Computed values

| Formula | Symmetry | Method | Remark | Result |
|---|---|---|---|---|
| Al2GaN3 | P3m1 | PBEsol | doubtful | electron effective mass 0.25 electron masses |
| Pb3S2Se | P-3m1 | PBEsol | - | computed band gap 0.18 eV |
| Al7GaP8 | Pm | PET-MAD-S 1.6 (machine-learned potential) | - | lowest optical phonon at the zone centre (negative if imaginary) 98.83 cm⁻¹ |
| STeZn2 | P-4m2 | PBEsol | - | density 5.177 g/cm³; mean distance to the nearest neighbour 2.426 Å; lattice constant a 4.048 Å; lattice constant c 5.684 Å; mean distance from the Zn site to its 4 nearest neighbours 2.477 Å |